DFT results

one-shot HSE06 on r2SCAN+rVV10 orbitals and geometries predicts that an unsupported (011) nanosheet comprising 12 cationic layers of orthorhombic Pca21-HfO2 (polar axis c, bare) (remark: not checked against measurements) has a ΔE_bulk of the parent phase relative to the m-phase (P21/c) of 71.9 meV per cation. r2SCAN+rVV10 predicts that an unsupported (111) nanosheet comprising 5 cationic layers of orthorhombic Pca21-Hf0.5Zr0.5O2 (polar axis c, Hf and Zr in alternate planes, with 3 NH3 taken up on each face per 45 Å² cell) (remark: not checked against measurements) has a ΔE_bulk of the parent phase relative to the m-phase (P21/c) of 38.7 meV per cation.